Cd3TeS2 (Cc); HSE06; calculated band gap: 1.7 eV
rhombohedral Mg2Ga2O5 (#160); r2SCAN; density ρ: 4.54 g/cm3; decomposition energy (negative if stable): 130 meV atom⁻¹; E_coh per atom: 4.96 eV atom⁻¹
LaPd3In2 (P6/mmm); r2SCAN; bulk modulus: 107 GPa
Ho2Sn2O7 pyrochlore, ion: O, by: vacancy, directions: 1; a learned potential (on structures that it relaxed and DFT didn't); diffusion barrier of oxygen vacancies along the easiest route, computed with a machine-learning force field (MLFF): 0.86 eV
orthorhombic YScO3 (#62); r2SCAN; density ρ: 4.93 g/cm3; decomposition energy (negative if stable): 15 meV atom⁻¹; E_coh per atom: 7.19 eV atom⁻¹ [experiment: density 4.931 g/cm³ (perovskite, from unit-cell volume)]
monoclinic Sm2HgO4 (#12); HSE06; volume: 16 Å³ per atom
orthorhombic Lu2ZrO5 (#62); r2SCAN; net magnetization: 0.0 Bohr magnetons per atom
hexagonal BaPt5 (#191); r2SCAN; net magnetization: 0.0 Bohr magnetons per atom
monoclinic Na6GaAs3 (#14); r2SCAN+rVV10; calculated Eg (direct): 0.94 eV
rhombohedral ErFe3(BO3)4 (#155); r2SCAN+U; density ρ: 4.77 g/cm3; decomposition energy (negative if stable): 23 meV atom⁻¹
monoclinic Mg4FeO5 (#12); r2SCAN+U; shear modulus: 93 GPa; Young's modulus E: 233 GPa
monoclinic NiIn8As7S32 (#5); r2SCAN+rVV10; bulk modulus: 24 GPa
triclinic Bi15Sc16NbO48 (#1); HSE06; calculated band gap: 1.6 eV
nevskite (BiSe) (P-3m1), (0001) surface; r2SCAN+D4; work function Φ: 4.9 eV
hexagonal AlS (#194); r2SCAN; bulk modulus: 25 GPa
triclinic Ca4MgAl2Si3O14 (#1); r2SCAN+rVV10; density ρ: 3.04 g/cm3; decomposition energy (negative if stable): 46 meV atom⁻¹; E_coh per atom: 6.31 eV atom⁻¹ [experiment: Ca4MgAl2Si3O14 (melilite, P-421m): density 2.95 g/cm³]
orthorhombic Sc3Se2S (#71); r2SCAN+rVV10; ΔHf: -1.9 eV atom⁻¹
ScRh2Si (Cmcm), (130) surface; r2SCAN; γ_surf: 1.7 J m⁻²
rhombohedral BeNi7C32O32 (#146); DD-r2SCANH; lowest direct band-to-band transition energy minus band gap in DD-r2SCANH: 0.00 eV
tetragonal BaCu2O2 (#141); r2SCAN; {001} Wulff area fraction: 1.8 %
Cr2Mn3Ga (P-3m1); r2SCAN; max. atomic moment: 3.71 μB; μ_0M_s: 0.63 T; absolute DOS spin polarization at EF: 20 %
Be8Sn8SbAs12P3 (C2), (021) surface; r2SCAN (remark: may be polar); γ_surf: 0.9 J m⁻²
monoclinic AlZr6N3 (#11); r2SCAN; bulk modulus: 150 GPa
tetragonal Si2BAs (#122); HSE06; calculated Eg (direct): 0.63 eV; calculated band gap including spin-orbit coupling: 0.58 eV
As3Se4 (R-3m), (0001) surface; r2SCAN+rVV10; work function Φ: 4.5 eV
orthorhombic Sr5Nb5O17 (#58); r2SCAN; surface energy of the most stable facet and termination: 0.48 J m⁻²; work function of the most stable termination of the lowest-energy surface: 3.55 eV
triclinic Y5ZrNbO12 (#1); r2SCAN; percentage of total facet area from the dominant form in the equilibrium morphology: 31 %; Wulff shape flatness: 1.1
orthorhombic Ti5Ge (#65); r2SCAN; shear modulus: 49 GPa; Young's modulus E: 129 GPa
orthorhombic AcHf2N3(103) surface (#71); r2SCAN; γ_surf: 1.4 J m⁻²
Zr10ReSb5 (I422); r2SCAN; net magnetization: 0.0 Bohr magnetons per atom
triclinic BiSc3Nb4(PO4)8(SO4)4 (#1); r2SCANh; calculated band gap: 3.9 eV
NaNb3O8 (P21/m), no spin; r2SCAN; calculated band gap: 3.6 eV